When Li2ReBr6 (P-31m) is calculated with PBEsol (remark: not the ground state), the magnetization M is 0.33 μ_B/atom.
When Ge4SeTeS2 (Pm) is calculated with PBEsol, the atomic volume is 22.3 A^3/atom.
When a sheet of SnGeS2Se2 (P21/m) (4 layers) is calculated with LDA, the EA is 5.73 eV.
When neutral V_S (next to 3 Hf) in HfPtS4 (P-3m1) (24-atom cell) is calculated with r²SCAN (remark: doubtful: the moment doesn't fit the electron count, so bands are partly filled on this k-mesh), the M_tot per cell is 1.778 μB and the largest single-site spin moment (m_max) is 0.255 μB.
We ran r²SCAN on the (110) surface plane of BaSrSi (F-43m) (8.2 Å film) and found that its mean nearest-neighbour distance is 3.280 Å, its vertical distance between the film's topmost and bottommost nuclei is 5.765 Å and its minimum distance between any two atoms is 3.175 Å.
We ran PBEsol on the (100) surface plane of BaNiGa3 (I4mm) (8.8 Å film) and found that its γ_surf is 0.87 J m⁻².
We ran PBEsol on Cd_Cu in PtCuZn3 (C2/c) (1 in 6) and found that its substitution energy E_sub is 0.51 eV.
When TiSn2 (Fddd) is calculated with HSEsol, the theoretical energy gap is 0.00 eV.
When the (001) surface plane of protactinium tetrachloride (PaCl4) (I41/amd) (9.4 Å film) is calculated with r²SCAN (remark: doubtful: it includes the strain energy of another functional's geometry), the γ_surf is 0.09 J m⁻².
We ran SG4 on Cs2HgSnTe4 (I-42m) (remark: doubtful: it includes the strain energy of another functional's geometry) and found that its E_form is -0.53 eV per atom.
When the (100) surface of CoTi2Ge2 (P4/mbm) (12.1 Å film) is calculated with r2SCAN+rVV10, the E_vac − EF is 4.07 eV.
We ran DD-RSH-CAM on In_Zn in SrZnCl4 (C2/c) (1 in 4) and found that its M_tot per cell is 1 μB and its largest single-site spin moment (m_max) is 0.453 μB.
When Ti6CuTeSe (P-6) is calculated with LDA (remark: doubtful: it includes the strain energy of another functional's geometry), the E_form is -0.51 eV per atom.
When the (11-20) surface plane of silver orthotellurate (Ag6TeO6) (R-3) (5.1 Å film) is calculated with HSE06, the theoretical lowest direct bandgap is 1.237 eV.
When the (010) surface plane of ScRhGe (Pnma) (4.1 Å film) is calculated with HSE06 (remark: doubtful: it includes the strain energy of another functional's geometry), the γ_surf is 1.81 J m⁻².
We ran HSE06+D3(BJ) on Cu substituting for Be in Be2Cl3I (Cm) (1 in 12) and found that its theoretical largest Eg near the Fermi energy is 4.472 eV, its theoretical highest occupied to lowest unoccupied eigenvalue gap is 1.763 eV, its M_tot per cell is 1 μB and its largest single-site spin moment (m_max) is 0.597 μB.